At the r²SCAN+rVV10 with HSE06 band edges level, P on Cd's site in wurtzite CdSe (P63mc) (remark: a charge may not be stable; such peaks were too low in GaN) shows a luminescence peak if a centre of charge +2 captures an electron radiatively of 0.90 eV.
According to r²SCAN with HSE06 band edges, a vanadium atom occupying an Al lattice site in AlN (remark: such peaks were too low in GaN; this method missed its lab check on levels) has a luminescence peak if a centre of charge +1 captures an electron radiatively of 2.24 eV.
According to r²SCAN with HSE06 band edges, the Na<sub>Si</sub> defect in 4H-CSi (Wyckoff 2a site, 4-fold coordinated by C, mean neighbour distance 1.88 Å) (remark: such peaks were too low in GaN) has an emission peak energy for radiative hole capture in charge state -1 of 1.28 eV.
According to r²SCAN with HSE06 band edges, the Ta<sub>Si</sub> defect in β-N<sub>4</sub>Si<sub>3</sub> (remark: such peaks were too low in GaN; this method missed its lab check on levels) has an emission peak energy for radiative hole capture in charge state 0 of 2.38 eV.